DFT results

compound & system & method & remark & total spin population on the Al atoms [electrons] & total spin population on the N atoms [electrons] & total spin population on the V atoms [electrons] \\
\hline
wurtzite aluminum nitride & substitutional vanadium on the Al site, charge +1, spin 1/2, about Cs symmetry & HSE06 hybrid DFT & sensitive to the k-mesh & 0.03 & 0.00 & 0.97 \\